Calculated properties

Compound	System	Method	Cl···Cl separation in the transition state, a bond that is broken [Å]	Lower bound on the barrier's imaginary frequency along the reaction coordinate at the transition state [1/cm]
Si(100)-(2×1):Cl with one Cl on each dimer atom	etch step Cl2(g) → Cl (held as an anion, near the surface but with no covalent bond to it) + Cl (on the site's own Si and its neighbour Ge), with the surface's Si-Ge (the named bond) parted (the first reaction of Cl2 near the Si-Ge dimer bond of (*Ge)2(*GeCl)SiCl; Ge in place of three of the site's Si neighbours), surface area of 1.18 nm² per cell	r2SCAN+rVV10	2.11	77